DFT results

orthorhombic TaW2 (space group Fmmm, orthorhombic), (010)-oriented surface, 9.2 Å thick layer; EAM (force field); surface energy γ: 2.35 J/m²
α-LiSiNO, (100)-oriented surface, 13.1 Å thick layer; PBE; surface energy γ: 1.52 J/m²
tetragonal tantalum arsenide (space group I41md, tetragonal), (110)-oriented surface, 7.3 Å thick layer; PW91 (remark: doubtful: it includes the strain energy of another functional's geometry); surface energy γ: 1.83 J/m²
half-Heusler TiPtGe (space group F-43m), (110) surface, 4.2 Å film; SevenNet-l3i5 (machine-learned potential); surface energy γ: 1.40 J/m²
orthorhombic Mg3NiC4 (space group Immm, orthorhombic), (010)-oriented surface, 10.8 Å thick layer; PBE (remark: doubtful: it includes the strain energy of another functional's geometry); surface energy γ: 0.88 J/m²
rhombohedral TiTaC2 (space group R-3m, rhombohedral), (11-20)-oriented surface, 7.7 Å thick layer; PBEsol; surface energy γ: 3.85 J/m²
trigonal Ti2CN (space group P-3m1, trigonal), (10-10)-oriented surface, 10.4 Å thick layer; PET-MAD-S 1.6 (machine-learned potential); surface energy γ: 2.71 J/m²
tetragonal Cr2In (space group I4/mmm, tetragonal), (100)-oriented surface, 9.0 Å thick layer; LDA (remark: doubtful: it includes the strain energy of another functional's geometry); surface energy γ: 2.11 J/m²
AgBiS2 (space group R-3m), (11-20) surface, 8.1 Å film; PBE; surface energy γ: 0.27 J/m²
tetragonal CsSeO4 (space group I41/amd, tetragonal), (001)-oriented surface, 14.6 Å thick layer; SevenNet-l3i5 (machine-learned potential); surface energy γ: 0.08 J/m²
titanium nitride, (110)-oriented surface, 7.4 Å thick layer; PBE (remark: doubtful: it includes the strain energy of another functional's geometry); surface energy γ: 2.75 J/m²
WSiC2 (space group P3m1), (11-20) surface, 4.6 Å film; PBEsol; surface energy γ: 2.24 J/m²
CoNiSi4 (space group P4/mmm), (101) surface, 12.4 Å film; LDA (remark: doubtful: it includes the strain energy of another functional's geometry); surface energy γ: 1.63 J/m²
orthorhombic BaSiN2 (space group Cmce, orthorhombic), (001)-oriented surface, 3.8 Å thick layer; PBEsol; surface energy γ: 1.29 J/m²
B2 WMo, (110)-oriented surface, 13.5 Å thick layer; EAM (force field); surface energy γ: 2.39 J/m²
trigonal Ga2NAs (space group P3m1, trigonal), (11-20)-oriented surface, 5.4 Å thick layer; PET-OMAD-S (machine-learned potential); surface energy γ: 0.39 J/m²
lacunar spinel V4GaS8 (space group F-43m, cubic), (001)-oriented surface, 4.8 Å thick layer; r2SCAN (remark: doubtful: it includes the strain energy of another functional's geometry); surface energy γ: 0.39 J/m²
hexagonal Ni4InSb (space group P-6m2, hexagonal), (11-20)-oriented surface, 6.4 Å thick layer; LDA (remark: doubtful: it includes the strain energy of another functional's geometry); surface energy γ: 1.54 J/m²
tetragonal bismuth oxyselenide (space group I4/mmm, tetragonal), (101)-oriented surface, 3.7 Å thick layer; PET-OMat-S (machine-learned potential); surface energy γ: 0.29 J/m²
Ti2AlC MAX phase (space group P63/mmc, hexagonal), (11-20)-oriented surface, 6.1 Å thick layer; optB88-vdW (remark: doubtful: it includes the strain energy of another functional's geometry); surface energy γ: 2.66 J/m²
trigonal InAlSbAs (space group P3m1, trigonal), (11-20)-oriented surface, 10.9 Å thick layer; PBE; surface energy γ: 0.42 J/m²
HfZrN2 (space group P4/mmm), (110) surface, 6.8 Å film; PW91 (remark: doubtful: it includes the strain energy of another functional's geometry); surface energy γ: 1.35 J/m²
L12 Ni3Pt, (111)-oriented surface, 6.2 Å thick layer; MEAM (force field); surface energy γ: 1.61 J/m²
hcp Ru (space group P63/mmc), (10-10) surface, 7.0 Å film; EAM (force field); surface energy γ: 2.93 J/m²
monoclinic NbVO5 (space group Cm, monoclinic), (010)-oriented surface, 9.3 Å thick layer; MACE-MPA-0 (machine-learned potential); surface energy γ: 0.55 J/m²
MnCu (space group R-3m), (11-20) surface, 9.0 Å film; PBE (remark: not the ground state); surface energy γ: 1.57 J/m²
chalcopyrite CdGeAs2 (space group I-42d), (110) surface, 6.4 Å film; PET-MAD-S 1.6 (machine-learned potential); surface energy γ: 0.62 J/m²
orthorhombic scandium monogermanide (space group Cmcm, orthorhombic), (001)-oriented surface, 11.2 Å thick layer; PBEsol; surface energy γ: 1.39 J/m²
hexagonal aluminum monoxycarbide (space group P-6m2, hexagonal), (11-20)-oriented surface, 8.6 Å thick layer; optB88-vdW (remark: doubtful: it includes the strain energy of another functional's geometry); surface energy γ: 1.43 J/m²
monoclinic BaNi2As2 (space group C2/m, monoclinic), (001)-oriented surface, 4.0 Å thick layer; PBEsol (remark: doubtful: it includes the strain energy of another functional's geometry); surface energy γ: 0.90 J/m²
orthorhombic PtCuAl4 (space group Cmme, orthorhombic), (110)-oriented surface, 8.9 Å thick layer; PBEsol (remark: doubtful: it includes the strain energy of another functional's geometry); surface energy γ: 1.32 J/m²
monoclinic GaAl3As4 (space group Cm, monoclinic), (010)-oriented surface, 6.0 Å thick layer; LDA; surface energy γ: 0.85 J/m²